Compound & Symmetry & System & Functional & Remark & Result \\
\hline
Ir (iridium) & Fm$\bar{3}$m & under uniaxial compression along [111], all other stress components relaxed & r²SCAN & past the first instability in r2SCAN & lateral strain ε$_{lat}$ parallel to [1$\bar{1}$0] at 10% axial shortening 3.3 %; lateral strain ε$_{lat}$ parallel to [1$\bar{1}$0] at 12% axial shortening 4.5 %; lateral strain ε$_{lat}$ parallel to [1$\bar{1}$0] at 14% axial shortening 6.2 %; lateral strain ε$_{lat}$ parallel to [1$\bar{1}$0] at 14.5% axial shortening 6.7 %; lateral strain ε$_{lat}$ parallel to [1$\bar{1}$0] at 16% axial shortening 8.3 %; lateral strain ε$_{lat}$ parallel to [1$\bar{1}$0] at 18% axial shortening 14.1 % \\
the gas-phase ion-pair formation e⁻ + AlOCl → AlCl⁺ + O⁻ + e⁻ & - & - & r2SCAN-D4//ωB97X-D3(BJ) & not checked against measurements & 0 K thermochemical limit for the reaction 12.03 eV \\
bare TiN(100) surface & - & bis(ethylcyclopentadienyl)ruthenium adsorbed on a full inhibitor layer of butylphosphonic acid (bound by BuPO3H2 → PC4H10O3* + ½ H2; 5.6 per nm²), supercell area of 1.78 nm² & optB88-vdW//r2SCAN+rVV10 & not checked against measurements; its electronic state is in doubt & energy change on adsorption of the intact molecule (negative if bound) -0.60 eV \\
non-crystalline In–Ga–Zn oxide with [In]:[Ga]:[Zn] = 5:1:3 & - & In atom (bonded to 6 O; 3.51 Å from the defect) at interstitial H (charge -1; as H on metal; nearest metals Zn at 1.7 Å, In at 1.7 Å, Zn at 2.5 Å, In at 3.1 Å and In at 3.3 Å) & r²SCAN & such values missed their lab check, which had only other elements; a learned potential made the glass; usually not the lowest form at this charge & C_Q (e²qQ/h) of ¹¹⁵In 185 MHz; quadrupolar asymmetry parameter η$_{Q}$ 0.58 \\
monoclinic ZrO2 & P21/c & interstitial Ru, in the growth that favours it most, with chemical potentials relative to the elements of 0 eV for Ru & r2SCAN with HSE06 band edges & a lower state may be missing; an unsure finite-size correction; not checked against measurements & defect formation energy ΔH$_{D}$,q (q = +5, E$_{F}$ = E$_{V}$) -5.30 eV; defect formation energy ΔH$_{D}$,q (q = +4, E$_{F}$ = E$_{V}$) -4.93 eV; defect formation energy ΔH$_{D}$,q (q = +3, E$_{F}$ = E$_{V}$) -3.65 eV \\
clean C54-TiSi$_{2}$(001) surface & - & reaction C4H10O3P* → C4H10O2P* + O* at a full inhibitor layer of butylphosphonic acid (bound by BuPO3H2 → PC4H10O3* + H*; 3.8 per nm²), supercell area of 1.57 nm² & r2SCAN+rVV10 & this method missed its lab check on layers' densities and losses; a higher saddle may lie on the way; the slab has a lower form & energy barrier to reaction 1.76 eV \\
Al$_{7}$InN$_{8}$ & Cm & Be replacing Al, ordered-alloy cell, site 4b, N coordination number 4, mean interatomic distance to these N atoms 1.89 Å & r2SCAN with HSE06 band edges & a further charge may be stable; this method missed its lab check & q$_{max}$ (stable charge states) 0.00 e; lower limit of the stable charge states -1 e \\
3-atom cluster of ruthenium on an α-cristobalite SiO$_{2}$(101) slab terminated with 4.9 single silanols nm⁻² & - & putative global minimum, unreacted with the surface & GGA-PBEsol & the same calculation in r2SCAN+rVV10 missed its lab check; rests on an intact structure that is metastable against reacting with the surface; the flat form isn't level & E$_{form}$ per atom (vs. bulk metal) 4.31 eV; E$_{b}$ = (E$_{slab}$ + n E$_{atom}$ − E$_{cluster}$/slab)/n 3.46 eV \\